DFT results

Task: estimate the LAK on r²SCAN geometries result for an O atom (bonded to 2 In, 1 Ga and 1 Zn; 2.73 Å from the defect) at an O vacancy holding one H (charge +1; as H on metal; the missing O was bonded to 1 In, 1 Ga and 2 Zn; nearest metals Zn at 1.7 Å, Zn at 1.9 Å, Ga at 2.2 Å, In at 2.5 Å and Zn at 3.1 Å) in amorphous InGaZnO4 of low density (4.75 g/cm³) (remark: such values missed their lab check; a learned potential made the glass).
Answer: ¹⁷O quadrupolar coupling constant C_Q -2.82 MHz

Q: What does PBEsol ΔSCF on r²SCAN+rVV10 geometries give for a surface Rh atom (bonded to 9 Rh, and to Si of the adsorbate; level with the adsorbate-free surface's top heavy atom) beside intact adsorbed SiH(NMe2)3 on adsorbate-free Rh (111) facet (θ = 1.01 nm⁻²) (remark: its lab check passed, but had no case like this; partly dissociated, with a bond stretched by over 18%; at best metastable, as a reacted form is lower)?
A: The Rh 3d5/2 core-level binding energy relative to E_F (calibrated against one experimental peak) is 307.01 eV and the ΔE_B(Rh 3d5/2) relative to the substrate line is -0.21 eV.

Task: estimate the HSE06 ΔSCF on r²SCAN geometries result for an O atom (neighbours Ga at 1.86 Å (which has 5 O), In at 2.01 Å (5 O), In at 2.21 Å (5 O)) in amorphous In-Ga oxide (In:Ga = 1:2) (defect-free, quenched sample 2) (remark: not checked against measurements; a learned potential made the glass).
Answer: O 1s core-level shift (CLS) from the mean O binding energy in the pristine film -0.31 eV

Task: estimate the ωB97M-V//ωB97X-D3(BJ) result for the gas-phase dissociative electron attachment e⁻ + Mo(NtBu)Cl → MoCl⁻ + NtBu (remark: not checked against measurements; a ground state's spin is unsure).
Answer: E_th (thermochemical, 0 K) 3.37 eV

Q: What does HISS give for a Si_3≡C• defect near the interface of SiO2 on the polar faces of 4H-SiC (0.8 Å into the 4H-SiC from interface 2, the C face, (000-1), of 4H-SiC against SiO2, total charge 0, reaction: C• + H2O → C-OH + H) (remark: one path at one site in one model; the released atom ends up bonded, not free; an end point may not be fully relaxed; not checked against measurements)?
A: The E_TS − E(DB⁰) − E(H2O, gas) is 3.17 eV and the E_FS − E(DB⁰) − E(H2O, gas) is 2.10 eV.

Task: estimate the RPBE//rev-vdW-DF2 result for SiF3N(CH3)2 on the Si-terminated (021) facet of TiSi2 in the C49 structure (axis convention a < c < b) (remark: the same calculation in rev-vdW-DF2 missed its lab check).
Answer: adsorbate binding energy (negative = attractive) 0.22 eV and formation energy, gas references CH4, NH3, SiH4, HF and H2 -1.43 eV

Q: What does optB88-vdW//rev-vdW-DF2 give for Al(N(CH3)2)2Cl* → Al(N(CH3)2)Cl* + N(CH3)2* on the Al-terminated Al3Ta(110) surface (remark: the same calculation in rev-vdW-DF2 missed its lab check)?
A: The transition-state energy relative to the adsorbed reactant is 0.99 eV and the E_TS − E(gas-phase reactant) is -2.14 eV.

Q: What does DFT-r2SCAN give for Hf-site W complexed with the H interstitial (W_{Hf}–H_{i}) in monoclinic HfO2 (q = -1, point group C1)?
A: The d(H–W) at the defect is 1.649 Å and the total spin moment m_spin is 2 Bohr magnetons.

Task: estimate the one-shot HSE06 on r²SCAN+rVV10 orbitals and geometries result for a free-standing (010) film of 5 cation layers cut from monoclinic (P21/c) Hf0.5Zr0.5O2 (Hf and Zr in alternate planes, bare) (remark: not checked against measurements; it may have no barrier to the lower form; only metastable).
Answer: surface energy (mean of both faces) 1.7 J/m^2 and total energy relative to the bulk m-phase (P21/c) 563.6 meV per cation

Task: estimate the r²SCAN-D4//ωB97X-D3(BJ) result for the gas-phase dissociative electron attachment e⁻ + TeH(SiMe3) → TeH⁻ + SiMe3 (remark: not checked against measurements).
Answer: E_th (thermochemical, 0 K) 0.79 eV

Q: What does LAK on r²SCAN geometries give for an O atom (bonded to 1 In and 2 Ga; 3.06 Å from the defect) at an O vacancy (charge +2; the missing O was bonded to 2 Ga and 1 Zn; nearest metals Zn at 1.6 Å, Ga at 2.4 Å, Ga at 2.7 Å, Zn at 3.5 Å and Ga at 3.5 Å) in amorphous In-Ga-Zn-O (In:Ga:Zn = 2:3:1) (remark: such values missed their lab check; a learned potential made the glass; the sign means little, as η is near 1)?
A: The ¹⁷O quadrupolar coupling constant C_Q is -4.48 MHz.

Task: estimate the LAK on r²SCAN geometries result for monoclinic β-Ga2O3 (C2/m) with 4.17% of the Ga atoms replaced by Ta (1.6×10²¹ cm⁻³) (charge-neutral periodic doping, site bonded to 6 oxygen atoms, cell fixed to the undoped r2SCAN lattice, no spin-orbit interaction) (remark: not checked against measurements).
Answer: E_F − E_C (undoped host with the same number of electrons in jellium) 1.343 eV